With r²SCAN+U, we obtain for MnFeBO6C (space group P2/c, no. 13) a density of 3.98 g/cm³ and an energy above competing phases of 27 meV/atom.
Calculations on NiAs2O6 (space group P-31m, no. 162) with r²SCAN+rVV10 yield a density of 5.85 g/cm³, an energy above competing phases of -82 meV/atom and a cohesive energy of 4.50 eV/atom.
With DFT (PBE), we obtain for GdB2C2 (space group P4/mbm, no. 127) a density of 6.39 g/cm³, an energy above competing phases of -45 meV/atom, a cohesive energy of 6.83 eV/atom and a states at Fermi level of 0.21 per eV per atom.
With DFT (PBE), we obtain for Co7Mg6 (space group R-3m, no. 166) a density of 4.94 g/cm³, an energy above competing phases of 49 meV/atom, a cohesive energy of 3.37 eV/atom and a states at Fermi level of 0.99 per eV per atom.
Calculations on Ta4Re3Cu (space group Im-3m) with DFT (PBE) yield a density of 17.22 g/cm³, a cohesive energy of 7.70 eV/atom and a states at Fermi level of 0.32 per eV per atom.
With DFT (PBE), we obtain for Al2Zn2Sm (space group I4/mmm, no. 139) a density of 5.87 g/cm³ and a states at Fermi level of 0.27 per eV per atom.
Calculations on ScHo3O6 (space group R-3, no. 148) with DFT (PBE) yield a density of 7.47 g/cm³ and an energy above competing phases of -6 meV/atom.
Calculations on AlGdCsCl7 (space group R-3, no. 148) with r2SCAN meta-GGA yield a density of 2.60 g/cm³, an energy above competing phases of 50 meV/atom and a cohesive energy of 3.98 eV/atom.